First-principles data

MoSi2/Si (100), with interfacial Zr by r²SCAN => interfacial energy per unit area (γ_int) 1.41 J m-2
In0.25Al0.4375Ga0.3125Sb/In0.375Al0.625As0.125Sb0.875 heterostructure (substrate: GaSb(001)) by HSE06 + SOC => E_c(second layer) - E_c(first layer) 0.041 eV, E_v(first layer) - E_v(second layer) 0.142 eV, calculated energy gap of the first layer 1.046 eV, calculated energy gap of the second layer 1.230 eV
NiGe(101)/Ge(111) interface with Ti substituted for Ni, 0.9×10¹⁴ atoms/cm² by r²SCAN (remark: the Fermi level reaches a band edge; an idealized interface; this method failed its lab check) => change in n-type Schottky barrier height (doped − undoped) 0.04 eV
Lu5Si3/Si (100) by r2SCAN with HSE06 band edges (remark: this method failed its lab check) => n-type Schottky barrier 0.23 eV, p-type Schottky barrier 0.89 eV
Si0.7Y0.3O1.13N0.48 deposited on GaN by dielectric-dependent PBE0 (remark: a learned potential made the glass) => calculated electronic band gap of the insulating layer 6.253 eV
MnPt (110)/AlB2 (10-11) stack by r2SCAN+rVV10 => work of separation 3.38 J m-2, d_min (film–substrate) 2.18 Å, Φ(film) − Φ(substrate) -0.03 eV
GeSe (100)/PbTi3O7 (101) junction by r2SCAN+rVV10 with HSE06 band edges => E_v(film) - E_v(substrate) 2.38 eV, E_c(film) - E_c(substrate) 0.43 eV
Cu2Sb/O-terminated diamond (110) by r²SCAN => interfacial energy per unit area (γ_int) 1.71 J m-2
Fm-3m TbAs(100) on R-3m KHoS2(10-14) by r2SCAN+rVV10 with HSE06 band edges (remark: this method failed a lab check: a barrier's change between two metals on one substrate; 4f levels left out) => n-type Schottky barrier 0.84 eV, p-type Schottky barrier 2.34 eV
LaYO3 (100)/Au (110) stack by r2SCAN+rVV10 (remark: this method missed its lab check) => bulk static ε_zz of the film material (z along the film normal) 27.6, bulk high-frequency dielectric constant of the film material along the film normal 4.32
Cr3C (010)/trigonal La2O3 (0001) interface by r2SCAN+rVV10 with HSE06 band edges (remark: this method failed a lab check: a barrier's change between two metals on one substrate) => n-type Schottky barrier 1.35 eV, p-type Schottky barrier 3.92 eV
crystalline MoAlN2 gate on ZrO2 by r²SCAN (remark: a learned potential made the glass; this method failed its lab check) => metal gate effective work function 3.579 eV